Simulation summary

The reaction Ge-O-H* + ZrCl4 → Ge-O-ZrCl3* + HCl (next cycle's ligand exchange; following O-H* + GeCl4 → O-GeCl3* + HCl and then O-GeCl3* + H2O → O-GeCl2(OH)* + HCl and then O-GeCl2(OH)* + H2O → O-GeCl(OH)2* + HCl and then O-GeCl(OH)2* + H2O → O-Ge(OH)3* + HCl; the grafted Ge is bonded to one O of the surface) on α-cristobalite SiO2(101) slab with 4.9 single Si–OH groups per square nanometer of surface (slab area 1.63 nm² per cell) was studied in HSE06-D3(BJ)//r2SCAN+rVV10 with a ωB97M-V cluster correction (remark: not checked against measurements), where its adsorption energy before reaction (negative if bound) equals -1.77 eV, its reaction energy (from the separated reactants to the separated products) equals -0.49 eV, its reaction energy (from the separated reactants to the adsorbed products, before desorption) equals -0.99 eV and its desorption energy of the gaseous product equals 0.50 eV.

Within HSE06-D3(BJ)//r2SCAN+rVV10, the etch step (*N)2(*NH)SiH + HF(g) + NH3(g) → (*N)2(*NH)SiF + H2(g) + NH3(g) (HF replacing H, with NH3 as the proton's relay) on Si-H/NH-terminated β-Si3N4(0001) at 6.0 and 6.0 nm⁻² respectively (supercell cross-section 1.50 nm²) (remark: r2SCAN+rVV10 missed its lab check on barriers; a higher saddle may lie on the way; the saddle covers only part of the step) is found to have an activation barrier (from the adsorbed state) of 1.52 eV, a transition-state energy (relative to the separated reactants) of 0.41 eV and a reverse barrier (from the adsorbed products) of 2.21 eV.

Within r2SCAN+rVV10, a C atom (in CH3O; bonded to 3 H and O) of the adsorbed product of the step OH* + MeOH → OMe* + H2O on hydroxyl-covered wurtzite-type ZnO(0001) bearing 5.6 bridge-bonded OH groups per square nanometer (areal coverage of 0.92 per square nanometer) (remark: the slab has an unscreened polarization field; the product may have lower forms) is found to have a bond length C-H of 1.10 Å, a bond length C-O of 1.40 Å and a height above the adsorbate-free surface's top heavy atom of 1.4 Å.

CuI (F-43m) (under uniaxial tension along [110], all other stress components relaxed) was studied in r2SCAN meta-GGA, where its transverse strain (perpendicular to the load and to [001], at 1% tensile strain) equals 0.1 %, its transverse strain (perpendicular to the load and to [001], at 2.5% tensile strain) equals 0.1 %, its transverse strain (perpendicular to the load and to [001], at 5% tensile strain) equals 0.3 %, its transverse strain (perpendicular to the load and to [001], at 7.5% tensile strain) equals 0.6 %, its transverse strain (perpendicular to the load and to [001], at 10% tensile strain) equals 0.9 % and its transverse strain (perpendicular to the load and to [001], at 12.5% tensile strain) equals 1.3 %.

Within HSE06 hybrid DFT, arsenic substituting for antimony in BiSbTe3 (P2/m) (ordered alloy) is found to have a distance from the As atom to its nearest neighbour, Te (charge 0) of 2.74 Å and a displacement of the As atom from the lattice site (charge 0) of 0.03 Å.

Within ωB97M-V//ωB97X-D3(BJ), the gas-phase ion-pair formation e⁻ + Ru(vtms)(CO)4 → Ru(CO)4⁻ + SiMe3(vinyl)⁺ + e⁻ (vtms: vinyltrimethylsilane) (remark: not checked against measurements) is found to have a thermochemical threshold energy at 0 K of 8.70 eV.

Within r2SCAN+rVV10, the band of the C-O stretch of CO bonded to three Cu (one mode per cell) at the reacting site after the step Mo(CO)6 → Mo(CO)5* + CO* on bare Cu(111) (0.9 nm² cell) (remark: the product may have lower forms) is found to have a mean length of the stretching bonds of 1.165 Å and a Cartesian force constant between the bond's two atoms (along the bond) of 87.7 eV/Å².

A Zn atom (bonded to 4 O; 3.56 Å from the defect) at an O vacancy (charge 0; the missing O was bonded to 2 In, 1 Ga and 1 Zn; nearest metals Zn at 1.7 Å, Ga at 1.7 Å, In at 2.4 Å, In at 2.4 Å and Ga at 3.3 Å) in amorphous In-Ga-Zn oxide (In:Ga:Zn = 4:1:1) was studied in r2SCAN meta-GGA (remark: such values missed their lab check; a learned potential made the glass), where its quadrupole coupling C_Q of ⁶⁷Zn equals -14.2 MHz and its field-gradient asymmetry η equals 0.56.

antipolar orthorhombic (Pbca) ZrO2 with Zn on 3.12% of the cation sites and compensating vacancies on 1.56% of the O sites (clamped to the polar phase's (111) plane at 0% biaxial strain, in its own lowest orientation, one quasi-random Zr31ZnO63 cell) was studied in DFT-LDA (remark: not checked against measurements), where its shortest edge of the pseudocubic cell equals 4.998 Å, its middle edge of the pseudocubic cell equals 5.041 Å and its longest edge of the pseudocubic cell equals 5.212 Å.

Within transition-state theory with Eckart tunneling on PBE0-D3(BJ)//ωB97X-D3(BJ) (ωB97X-V for some structures), the vapor-phase conversion of WH(O)F3 and AlH3 into WH2(O)F2 and AlH2F by exchange of ligands (remark: not checked against measurements; in ωB97M-V at 300 °C it's limited by collisions, so only an upper bound; overstated, as the saddle lies below the reactants; the pair may be trapped as a complex) is found to have a log10 of the rate constant in cm³ molecule⁻¹ s⁻¹ (100 °C, high-pressure limit) of -9.4, a log10 of the rate constant in cm³ molecule⁻¹ s⁻¹ (200 °C, high-pressure limit) of -9.3, a log10 of the rate constant in cm³ molecule⁻¹ s⁻¹ (300 °C, high-pressure limit) of -9.3 and a log10 of the rate constant in cm³ molecule⁻¹ s⁻¹ (400 °C, high-pressure limit) of -9.2.

Within ωB97X-D3(BJ), the gas-phase silylation Co(acac)2 + SiHCl3 → Co(SiCl3)(acac) + Hacac (Hacac: acetylacetone (enol), acac: acetylacetonate) is found to have a Co-Si distance (new bond in the first product) of 2.37 Å, a Co-Si Mayer bond order (new bond in the first product) of 0.94, a Hirshfeld charge on the Co in the first product of 0.39 e, a H-O distance (new bond in the second product) of 1.01 Å and a H-O Mayer bond order (new bond in the second product) of 0.86.

A defect pair of fluorine substituting for oxygen and tantalum substituting for hafnium in ordered Hf0.5Zr0.5O2 (Pc) (polar orthorhombic phase, Hf and Zr in alternate (001) planes, charge -1, spin 1/2, on the O site with 2 Hf and 2 Zr at a mean 2.19 Å, about C1 symmetry, nucleus: F with 2 Zr at 2.16 to 2.33 Å, 1 Hf at 2.21 Å and 1 O at 2.47 Å, part of the defect, 3.08 Å from the atom with the most spin) was studied in PBEsol on HSE06 geometries (remark: this charge is never the stable one), where its net spin on the atom (in its Voronoi cell) equals 0.004 electrons.

Within r2SCAN molecular dynamics, the recoil ejection of MoO from the surface of O-substituted monolayer MoS2 (2.9 O per nm² on S sites) (19.29 eV recoil along the outward surface normal applied to MoO as a unit, bridging ligands included, 4 Mo-S, 1 Mo-O and 2 O-Mo surface bonds, Mo 1.66 Å beneath the topmost atom, 1.40 nm² supercell, T = 0 K, single MD trajectory, fragment taken as the kicked atoms with any ligands carried along, less any that detached) is found to have a force pulling the departing fragment back (at 9.31 fs) of 11.70 eV/Å, a force pulling the departing fragment back (at 20.25 fs) of 8.28 eV/Å, a force pulling the departing fragment back (at 32.72 fs) of 0.70 eV/Å, a force pulling the departing fragment back (at 46.12 fs) of 1.33 eV/Å, a force pulling the departing fragment back (at 60.26 fs) of 2.48 eV/Å and a force pulling the departing fragment back (at 75.11 fs) of 3.68 eV/Å.

the F-43m phase of AlSb with O-for-Sb substitution at 6.25% of the Sb positions (doping level 1.1×10²¹ cm⁻³) (periodic neutral dopants, r2SCAN+rVV10 lattice of the undoped material, dopant site symmetry 3m, SOC not included) was studied in TASK on r2SCAN geometries (remark: not checked against measurements), where its theoretical mean energy of the minority-spin impurity band in the gap (above the valence band edge) equals 1.66 eV, its theoretical bottom of the minority-spin impurity band in the gap (above the valence band edge) equals 1.15 eV, its theoretical top of the minority-spin impurity band in the gap (above the valence band edge) equals 1.84 eV, its filling of the minority-spin impurity band in the gap equals 0.0 %, its share on O of the minority-spin impurity band in the gap equals 8 % and its share on O's neighbors of the minority-spin impurity band in the gap equals 26 %.

H interstitial near the nitrided SiO2/4H-SiC interface on the polar (0001) and (000-1) faces (depth 0.3 Å in a-SiO2 from interface 2, C-face 4H-SiC(000-1)/nitrided SiO2, binds to 1 N in charge state +1 and to 1 C in charge state -1) was studied in TASK (remark: one site in one model; shallow levels aren't counted; includes a wider rearrangement of the stack; its rebonding leaves an atom further out short of a bond), where its stable charge with the Fermi level at the VBM of 4H-SiC equals 1 e and its stable charge with the Fermi level at the CBM of 4H-SiC equals -1 e.

Pca2₁ ZrO2 with Ca on 6.25% and Mo on 6.25% of the cation sites (fully relaxed (zero stress), one Zr28Ca2Mo2O64 SQS realization, single ferroelectric domain, Voigt axes 1 ∥ long lattice vector and 3 ∥ P counted from fluorite) was studied in r2SCAN+rVV10 (remark: not checked against measurements; uncertain, as one strain is very soft), where its piezoelectric constant d33 equals -3.5 pm/V, its piezoelectric constant d31 equals -6.0 pm/V, its piezoelectric constant d32 equals -3.6 pm/V, its piezoelectric constant d15 equals -4.1 pm/V and its piezoelectric constant d24 equals 10.6 pm/V.

Within DD-PBE0 on HSE06 geometries, a defect pair of a gallium antisite on the arsenic site and a gallium antisite on the arsenic site in GaAs (charge +1, spin 1/2, about Cs symmetry, nucleus: Ga with 5 Ga at 2.38 to 2.91 Å, part of the defect, 2.91 Å from the atom with the most spin) (remark: the ground state is unsure; the isotropic part lacks core polarization) is found to have an isotropic ⁶⁹Ga hyperfine coupling a of 0.72 MHz and an axial ⁶⁹Ga hyperfine coupling b (A∥ = a + 2b) of -2.47 MHz.

gaseous BCl2(NiPr2) (name: dichloro(diisopropylamino)borane) was studied in ωB97X-D3(BJ), where its B-Cl distance (center to ligand) equals 1.780 Å, its B-N distance equals 1.389 Å, its Cl-B-Cl angle equals 114 degrees, its smallest Cl-B-N angle equals 122 degrees and its largest Cl-B-N angle equals 124 degrees.

Pca2₁ Hf0.5Zr0.5O2 with Sr on 3.12% and Ta on 6.25% of the cation sites (fully relaxed (zero stress), one Zr15Hf14Ta2SrO64 SQS realization, single ferroelectric domain, Voigt axes 1 ∥ long lattice vector and 3 ∥ P counted from fluorite) was studied in DFT (PBEsol) (remark: not checked against measurements), where its piezoelectric constant e33 equals -1.42 C/m², its piezoelectric constant e31 equals -1.66 C/m², its piezoelectric constant e32 equals -1.57 C/m², its piezoelectric constant e15 equals -0.21 C/m² and its piezoelectric constant e24 equals 0.79 C/m².

Within rev-vdW-DF2, the S_Si defect 1.9 Å beneath the Co/Si-terminated (110) surface of CoSi2 is found to have a height of S above the clean surface's top atoms of -1.88 Å, a displacement of S from the lattice site of 0.03 Å, a distance from S to the nearest Co of 2.15 Å, a Bader charge of S of -0.51 e and a largest displacement of a host atom of 0.22 Å.

A Cl atom (bonded to In of the surface) of reacted SiHCl3 (split into Cl2HSi (on P) and Cl (on In)) on bare InP(110) (coverage 0.68 per nm²) was studied in r2SCAN on r2SCAN+rVV10 geometries (remark: other products may be lower), where its Bader charge of Cl (ground state) equals -0.64 e, its Bader charge of Cl (with the core hole, counting its charge) equals 0.06 e and its adsorbate's gain of Bader electrons with the core hole (which overstates the charge transfer) equals 0.26.

An O atom (bonded to Si and Ti of the surface) of reacted SOCl2 (split into S (on Si and Ti), O (on Si and Ti) and 2 × Cl (on Ti)) on clean C54-TiSi2(001) slab (areal coverage of 0.64 per square nanometer) was studied in PBEsol ΔSCF on r2SCAN+rVV10 geometries (remark: not checked against measurements; the thin slab distorts; the surface is metastable, as it has a lower form; other products may be lower), where its core-level O 1s binding-energy shift (relative to O bonded to S in gaseous SOCl2, after adding the adsorbate-free surface's work function) equals -5.39 eV.

Within PBEsol on r2SCAN geometries, interstitially incorporated Y in amorphous Ti47N33O20 (starting positions at the largest voids, after relaxation, mean over sites) (remark: the same calculation in r2SCAN missed its lab check; a learned potential made the glass; other atoms move most in some hops; single hops understate the barrier to diffusion) is found to have a barrier of the easiest single hop of 1.83 eV and a solution energy at the easiest hop's saddle (against bulk Y) of 0.14 eV.

An O atom (bonded to 2 In, 1 Ga and 1 Zn at 1.96 to 2.33 Å) in amorphous In-Ga-Zn oxide (In:Ga:Zn = 2:3:1) (defect-free, quenched sample 6) was studied in r2SCAN meta-GGA (remark: such values missed their lab check; a learned potential made the glass), where its quadrupole coupling C_Q of ¹⁷O equals -2.09 MHz and its field-gradient asymmetry η equals 0.60.